* TiPd2 (space group I4/mmm), +1.5% uniaxial strain along [100]: r2SCAN cell volume per atom 15.2 Å³ per atom
* tetragonal Al12Pt3Co (space group P4/mmm, no. 123), -1.5% (001) biaxial strain: MS1 cell volume per atom 14.2 Å³ per atom
* trigonal Eu2GeN2O2 (space group P-3m1, no. 164): SevenNet-0 (machine-learned potential) cell volume per atom 16.7 Å³ per atom
* tetragonal CdCu2S4 (space group I41/a, no. 88): PBEsol cell volume per atom 17.6 Å³ per atom
* orthorhombic Zn2Hg2CdS5 (space group C2221, no. 20): PET-OMAD-S (machine-learned potential) cell volume per atom 22.6 Å³ per atom
* CrHgTe4 (space group P2/m): PBEsol cell volume per atom 27.4 Å³ per atom
* trigonal Cd3Mg3S4Se2 (space group P3m1, no. 156): HSE06 cell volume per atom 25.2 Å³ per atom
* hexagonal Fe3LaGe2 (space group P63/mmc, no. 194), spin-restricted: vdW-DF2 cell volume per atom 17.6 Å³ per atom
* SrCu2GeSb2 (space group P-3m1), -1% biaxial strain in the (0001) plane: HSE06 cell volume per atom 22.8 Å³ per atom
* Bi6In2N (space group Fm-3m): PBEsol cell volume per atom 26.4 Å³ per atom
* Ga4Al3InAs6Sb2 (space group Cm): HSE06 cell volume per atom 25.0 Å³ per atom
* tetragonal Cu6Pd2AuPt3 (space group I4mm, no. 107): PBEsol cell volume per atom 13.3 Å³ per atom
* HfS2 (space group P42/nmc): HSE06 cell volume per atom 20.3 Å³ per atom
* monoclinic SnNaF2Br (space group P21/m, no. 11): r2SCAN cell volume per atom 20.5 Å³ per atom
* cubic WBa3O6 (space group Fm-3m, no. 225), pressure: 10 GPa: PBEsol cell volume per atom 15.8 Å³ per atom
* monoclinic Sn2H2Cl4 (space group P21/c, no. 14), pressure: 1.5 GPa: LDA cell volume per atom 20.4 Å³ per atom
* tetragonal TiInTe2 (space group P4/mmm, no. 123): mBEEF cell volume per atom 27.4 Å³ per atom
* rhombohedral InMnF6 (space group R-3m, no. 166): optPBE-vdW cell volume per atom 12.3 Å³ per atom
* tetragonal NiRuTiHf (space group P4mm, no. 99): TM cell volume per atom 15.0 Å³ per atom
* monoclinic Ta3TiC2 (space group C2/m, no. 12): PBEsol cell volume per atom 13.4 Å³ per atom
* Ta4VWMn2 (space group P4/mmm): PBEsol cell volume per atom 15.0 Å³ per atom
* monoclinic In2Ca3Ge4 (space group C2/m, no. 12): PET-OMAD-S (machine-learned potential) cell volume per atom 23.7 Å³ per atom
* rhombohedral Sn3C6Si5 (space group R3m, no. 160): PBEsol cell volume per atom 14.5 Å³ per atom
* rhombohedral Sn4SiGe3 (space group R3m, no. 160), +1.5% strain applied along the [0001] axis: GFN1-xTB (tight binding) cell volume per atom 28.4 Å³ per atom